A vacancy of Hf next to a vacancy of O in monoclinic HfO2 (P21/c) was studied in HSE (remark: the host may rearrange around v_Hf–v_O(0)), where its metastable (0/−1) acceptor level above the valence band equals 1.86 eV and its metastable (0/−1) acceptor level below the conduction band equals 3.83 eV.